First-principles data

1. CaOs2As2 in No. 139: GGA-PBEsol (remark: without LO-TO splitting) top zone-centre optical mode 277 cm^-1